Calculated properties

monoclinic Rb2AgVBr6 in No. 12 | r2SCAN+U+rVV10 | electron occupation of the 4p subshell per rubidium atom: 6.0 | occupied Rb 4p band center relative to the valence band maximum: -10.13 eV | electron occupation of the 4d subshell per silver atom: 9.9 | occupied Ag 4d band center relative to the valence band maximum: -2.21 eV | electron occupation of the 3d subshell per vanadium atom: 3.4 | occupied V 3d band center relative to the valence band maximum: -2.06 eV
monoclinic Cr2CoPt8 in No. 12 | r2SCAN | resistivity–mean free path product along the worst axis: 20.9 ×10⁻¹⁶ Ω m²
BaHfOS2 in P4/mmm | r2SCAN | bulk-to-shear modulus ratio: 1.56 | longitudinal acoustic velocity: 5.49 km/s | transverse sound velocity: 3.23 km/s | Debye sound velocity vD: 3.58 km/s | TD: 384 K | minimum lattice thermal conductivity: 0.86 W/m-K
rhombohedral Ti3ON in No. 161 | r2SCAN | wavelength at the reflectance minimum: 490 nm | reflectance at the dip: 48 %
monoclinic Li3DyHo2Te6 in No. 12 | r2SCAN+rVV10 (remark: 4f levels left out) | calculated E_gap: 1.24 eV
EuPdF6 in R-3 | r2SCAN shifted to the HSE06 gap | refractive index n (λ → ∞): 2.05 | high-frequency dielectric constant ε∞: 4.19 | real refractive index (589 nm): 2.87 | optical anisotropy Δn in the long-wavelength limit: 0.903 | double refraction for 589 nm light: 2.487 | direct optical absorption onset E_onset at 1 μm⁻¹: 2.34 eV
tetragonal TaMoO4 in No. 109 | r2SCAN+U | valence band effective density of states Nv at 300 K: 2.2e+20 per cm³ | spacing between the uppermost valence band and the next one of like spin: 0.00 eV | magnitude of the VBM offset between spin channels: 0.47 eV
hexagonal Nd5Bi3 in No. 193 | r2SCAN+rVV10 | number of electrons per f.u. not assigned to any atom: 0.02
Ti2MnFe in Fm-3m | r2SCAN | plasma frequency: 5.87 eV | vF,rms: 4.31 ×10⁵ m/s | electrical resistivity times electron MFP: 6.61 ×10⁻¹⁶ Ω m² | spin polarization of the current: 3 %
monoclinic gadolinium sesquichloride (Gd2Cl3) in No. 12 | r2SCAN+rVV10 | bulk elastic modulus: 33 GPa
tetragonal Ni9InAl2 in No. 123 | r2SCAN | principal component of the electric field gradient at the indium site: 1.60 ×10²¹ V/m² | EFG asymmetry (In): 0.00 | size of the In NMR quadrupolar coupling CQ: 29.9 MHz | position of the highest-frequency peak in the indium NQR spectrum: 4.99 MHz | principal component of the electric field gradient at the aluminum site: -0.08 ×10²¹ V/m² | EFG asymmetry (Al): 0.00
tetragonal ZrTaSi in No. 139 | r2SCAN | bulk elastic modulus: 162 GPa